Simulation summary

Q: What does r²SCAN give for La14YMg (Amm2)?
A: The field gradient's asymmetry (Y) is 0.08 and the field gradient's asymmetry (Mg) is 0.22.